DFT results

[r2SCAN+rVV10] trigonal ZrTiSnSe6 (P3m1, No. 156): volume = 25 Å³ per atom